Computed values

According to HISS, an O vacancy near the interface of amorphous La2O3 on amorphous HfO2 (2.3 Å into the amorphous La2O3 from interface 1, at a site bonded to 4 La) (remark: one site in one model; shallow levels aren't counted; includes a wider rearrangement of the stack; a lower structure may be missing) has a thermodynamically stable charge state with EF at the valence band maximum of amorphous La2O3 of 2 e and a stable charge state with the Fermi level at the conduction band minimum of a-La2O3 of -2 e.